Compound; Space group; Case; Method; Remark; Result
zinc-blende boron phosphide; F4̄3m, No. 216; F substitutional on P (F_P), chemical potentials referenced to the elemental phases; HSE06; not checked against measurements; formation energy in the +2 charge state with the Fermi level at the valence band maximum 1.44 eV
InAlP2; P-4m2; B on P's site, in the growth that favours it most, with chemical potentials relative to the elements of -0.25 eV for B and -0.76 eV for P; r2SCAN with HSE06 band edges; "the defect may not keep this charge in a larger cell; not checked against measurements"; formation energy in the +1 charge state with the Fermi level at the valence band maximum 3.53 eV
cubic scandium oxide; Ia3̄, No. 206; Pd interstitial (Pdᵢ), under the most favourable growth conditions for the dopant, Δμ_Pd = 0 eV relative to the elemental phase; r2SCAN with HSE06 band edges; "a lower state may be missing; not checked against measurements"; "formation energy in the +2 charge state with the Fermi level at the valence band maximum -0.50 eV; formation energy in the +1 charge state with the Fermi level at the valence band maximum 1.79 eV; formation energy in the 0 charge state with the Fermi level at the valence band maximum 4.68 eV; ΔHf (EF = E_VBM + Eg/2) 4.63 eV"
3R-molybdenum disulfide; -; Pd substitutional on Mo (Pd_Mo), chemical potentials referenced to the elemental phases; HSE06; "a hybrid suits this metal reservoir poorly; not checked against measurements"; formation energy in the 0 charge state with the Fermi level at the valence band maximum 5.22 eV
zinc-blende ZnS; F4̄3m, No. 216; Mo substitutional on Zn (Mo_Zn), under the most favourable growth conditions for the dopant, Δμ_Mo = 0 eV and Δμ_Zn = -0.5 eV relative to the elemental phases; r2SCAN with HSE06 band edges; "an unsure finite-size correction; not checked against measurements"; formation energy in the +3 charge state with the Fermi level at the valence band maximum -0.06 eV
GaAlSb₂; P4̄m2, No. 115; In substitutional on Ga (In_Ga), atomically ordered alloy, growth limit most favourable to defect formation, indium and gallium chemical potentials of 0 and -0.01 eV, respectively, measured from the elements; r2SCAN+rVV10 with HSE06 band edges; not checked against measurements; "formation energy in the 0 charge state with the Fermi level at the valence band maximum 0.06 eV; ΔHf (EF = E_VBM + Eg/2) 0.06 eV"
hexagonal lanthanum oxide; P3̄m1, No. 164; Bi substitutional on La (Bi_La), chemical potentials referenced to the elemental phases; HSE06; "a hybrid suits this metal reservoir poorly; not checked against measurements"; formation energy in the -2 charge state with the Fermi level at the valence band maximum 13.92 eV
gallium antimonide; -; Pd substitutional on Ga (Pd_Ga), under the most favourable growth conditions for the dopant, Δμ_Pd = -0.97 eV and Δμ_Ga = -0.37 eV relative to the elemental phases; r2SCAN+rVV10 with HSE06 band edges; "an unsure finite-size correction; not checked against measurements"; "formation energy in the 0 charge state with the Fermi level at the valence band maximum 2.15 eV; formation energy in the -2 charge state with the Fermi level at the valence band maximum 2.88 eV"
zinc-blende cadmium sulfide; F4̄3m, No. 216; Mn substitutional on Cd (Mn_Cd), under the most favourable growth conditions for the dopant, Δμ_Mn = -0.77 eV and Δμ_Cd = 0 eV relative to the elemental phases; r2SCAN with HSE06 band edges; not checked against measurements; "formation energy in the 0 charge state with the Fermi level at the valence band maximum 0.10 eV; ΔHf (EF = E_VBM + Eg/2) 0.10 eV"
zinc-blende GeSi; F-43m; W on Ge's site, in the growth that favours it most, with chemical potentials relative to the elements of -0.93 eV for W and 0 eV for Ge; r2SCAN with HSE06 band edges; "the defect may not keep this charge in a larger cell; not checked against measurements"; formation energy in the -3 charge state with the Fermi level at the valence band maximum 8.00 eV
YAG (YAG); -; Cr interstitial (Crᵢ), under the most favourable growth conditions for the dopant, Δμ_Cr = 0 eV relative to the elemental phase; r2SCAN with HSE06 band edges; "a lower state may be missing; an unsure finite-size correction; not checked against measurements"; "formation energy in the +6 charge state with the Fermi level at the valence band maximum -7.22 eV; formation energy in the +5 charge state with the Fermi level at the valence band maximum -7.75 eV; formation energy in the +4 charge state with the Fermi level at the valence band maximum -7.53 eV; formation energy in the +3 charge state with the Fermi level at the valence band maximum -6.29 eV; ΔHf (EF = E_VBM + Eg/2) 3.09 eV"
MgZnSe₂; P4̄m2, No. 115; Au interstitial (Auᵢ), ordered alloy, under the most favorable growth conditions for the defect, Δμ_Au = 0 eV relative to the elemental phase; r2SCAN+rVV10 with HSE06 band edges; "a lower state may be missing; not checked against measurements"; "formation energy in the +2 charge state with the Fermi level at the valence band maximum 0.76 eV; formation energy in the +1 charge state with the Fermi level at the valence band maximum 0.24 eV; formation energy in the 0 charge state with the Fermi level at the valence band maximum 2.65 eV; formation energy in the -1 charge state with the Fermi level at the valence band maximum 4.95 eV; ΔHf (EF = E_VBM + Eg/2) 1.71 eV"
tetragonal barium titanate; P4mm, No. 99; Si substitutional on O (Si_O), Wyckoff 1b site with 2 Ti neighbours, mean distance 2.05 Å, under the most favourable growth conditions, Δμ_Si = -0.73 eV and Δμ_O = -5.08 eV relative to the elemental phases; r2SCAN with HSE06 band edges; "the perfect host is probably unstable at 0 K; a lower state may be missing; an unsure finite-size correction; not checked against measurements"; "formation energy in the +6 charge state with the Fermi level at the valence band maximum -12.77 eV; ΔHf (EF = E_VBM + Eg/2) -2.85 eV"
dysprosium oxide; Ia3̄, No. 206; Mo interstitial (Moᵢ), under the most favourable growth conditions for the dopant, Δμ_Mo = 0 eV relative to the elemental phase; r2SCAN with HSE06 band edges; "a lower state may be missing; the guest's 4f shell is frozen; not checked against measurements"; formation energy in the +1 charge state with the Fermi level at the valence band maximum 0.90 eV
ferroelectric strontium bismuth tantalate; -; Ru substitutional on Bi (Ru_Bi), under the most favourable growth conditions for the dopant, Δμ_Ru = 0 eV and Δμ_Bi = -0.68 eV relative to the elemental phases; r2SCAN with HSE06 band edges; "an unsure finite-size correction; not checked against measurements"; formation energy in the +5 charge state with the Fermi level at the valence band maximum -5.36 eV
InAl3P4; P-43m; Gd on In's site, an ordered alloy, in the growth that favours it most, with chemical potentials relative to the elements of -2.93 eV for Gd and 0 eV for In; r2SCAN with HSE06 band edges; "the defect may not keep this charge in a larger cell; the guest's 4f shell is frozen; not checked against measurements"; "formation energy in the +1 charge state with the Fermi level at the valence band maximum 2.53 eV; formation energy in the -1 charge state with the Fermi level at the valence band maximum 5.02 eV"
ZnInGaO4; R3m; Bi on Zn's site, with the pure elements as reservoirs; HSE06; not checked against measurements; formation energy in the +1 charge state with the Fermi level at the valence band maximum -0.07 eV
rhombohedral lanthanum aluminate; -; Ga substitutional on La (Ga_La), under the most favourable growth conditions for the dopant, Δμ_Ga = -0.17 eV and Δμ_La = -4.74 eV relative to the elemental phases; r2SCAN with HSE06 band edges + a polaron self-interaction correction; not checked against measurements; formation energy in the +1 charge state with the Fermi level at the valence band maximum 1.93 eV
InAl₃As₄; P4̄3m, No. 215; Cl interstitial (Clᵢ), ordered alloy, under the most favorable growth conditions for the defect, Δμ_Cl = -1.96 eV relative to the elemental phase; r2SCAN with HSE06 band edges; "a lower state may be missing; not checked against measurements"; "formation energy in the +1 charge state with the Fermi level at the valence band maximum 2.37 eV; formation energy in the 0 charge state with the Fermi level at the valence band maximum 3.63 eV; formation energy in the -1 charge state with the Fermi level at the valence band maximum 4.28 eV; ΔHf (EF = E_VBM + Eg/2) 3.21 eV"
In3AlAs4; P-43m; interstitial Pt, an ordered alloy, in the growth that favours it most, with chemical potentials relative to the elements of -1.24 eV for Pt; r2SCAN+rVV10 with HSE06 band edges; "a lower state may be missing; not checked against measurements"; "formation energy in the +2 charge state with the Fermi level at the valence band maximum 2.31 eV; formation energy in the +1 charge state with the Fermi level at the valence band maximum 2.28 eV; formation energy in the 0 charge state with the Fermi level at the valence band maximum 2.59 eV; ΔHf (EF = E_VBM + Eg/2) 2.59 eV"
aluminum antimonide; -; B interstitial (Bᵢ), under the most favourable growth conditions for the dopant, Δμ_B = 0 eV relative to the elemental phase; r2SCAN+rVV10 with HSE06 band edges; "a lower state may be missing; not checked against measurements"; "formation energy in the -2 charge state with the Fermi level at the valence band maximum 6.86 eV; formation energy in the -3 charge state with the Fermi level at the valence band maximum 8.71 eV"
MgZnO2; Pmc21; Cl on O's site, an ordered alloy, on the 2a site with 2 Mg + 2 Zn neighbours at a mean 1.98 Å, in the growth that favours it most, with chemical potentials relative to the elements of -2.07 eV for Cl and -3.28 eV for O; r2SCAN with HSE06 band edges; "the host itself is unstable; the chemical potentials are unsure; not converged with the cell's size; not checked against measurements"; "formation energy in the +1 charge state with the Fermi level at the valence band maximum -2.04 eV; ΔHf (EF = E_VBM + Eg/2) -0.11 eV"
2H-tungsten diselenide; -; C substitutional on W (C_W), under the most favourable growth conditions for the dopant, Δμ_C = 0 eV and Δμ_W = -1.83 eV relative to the elemental phases; r2SCAN+rVV10 with HSE06 band edges; "the defect may not keep this charge in a larger cell; not checked against measurements"; formation energy in the +2 charge state with the Fermi level at the valence band maximum 5.40 eV
antimonselite (antimony selenide); -; Mg interstitial (Mgᵢ), chemical potentials referenced to the elemental phases; HSE06; "a lower state may be missing; the guest may have taken a host atom's site; not checked against measurements"; formation energy in the 0 charge state with the Fermi level at the valence band maximum -0.78 eV